DFT results

At the r²SCAN on HSE06 geometries level, Ge on Zr's site next to Ge on Zr's site in monoclinic ZrO2 (P21/c) (charge +1, spin 1/2, about Ci symmetry, nucleus: Zr with 7 O at 2.02 to 2.72 Å, 2.72 Å from the atom with the most spin, mean of 2 alike) shows an e²qQ/h (⁹¹Zr) of -56.2 MHz and a local spin population from Voronoi analysis of -0.002 electrons.
At the DD-PBE0 on HSE06 geometries level, a substitutional Sc impurity at the Hf site neighboring a substitutional Al impurity at the Hf site in HfZrO4 (#7) (polar orthorhombic phase, Hf and Zr in alternate (001) planes, charge -1, spin 1/2, about C1 symmetry, nucleus: Zr with 7 O at 2.02 to 2.33 Å, 2.33 Å from the atom with the most spin) (remark: this charge is never the stable one) shows an e²qQ/h (⁹¹Zr) of -45.0 MHz and a local spin population from Voronoi analysis of -0.007 electrons.